{"compound": "annealed Zn-doped Si (Zn content 10^16.9 cm⁻³, growth temperature 1100 °C, hydrogen pressure during growth 10^−2 bar, annealing temperature 675 °C)", "method": "VASP (PBEsol with hybrid band edges)", "log10 of the holes per cm³": 16.70, "supersaturation [eV]": 0.0363}
{"compound": "crystal of MoSe2 with niobium doping of 10^20.5 per cm³, thermally annealed at 800 °C following 1000 °C growth at anion share 0.5 under hydrogen at 10^−1.5 bar", "method": "VASP (PBEsol with hybrid band edges)", "log10 of the holes per cm³": 20.50, "acceptor level [eV]": 0.147, "log10 of the solubility per cm³": 20.69, "supersaturation [eV]": -0.107}
{"compound": "Si co-doped with Ga (10^19.6 cm⁻³) and C (10^19.2 cm⁻³) and grown at 850 °C", "method": "VASP (PBEsol with hybrid band edges)", "log10 of the holes per cm³": 19.60, "acceptor level [eV]": 0.0431, "supersaturation [eV]": 1.17}
{"compound": "4H-SiC, doped with 10^20.2 cm⁻³ Al, grown at 2000 °C with anion share 1 and 10^−1 bar of hydrogen, annealed at 1200 °C", "method": "VASP (PBEsol with hybrid band edges)", "remark": "hydrogen from H2 or its compound with the anion, whichever gives it the lower chemical potential", "log10 of the holes per cm³": 17.78, "acceptor level [eV]": 0.354, "log10 of the compensating charge per cm³": 18.01, "supersaturation [eV]": 0.0679}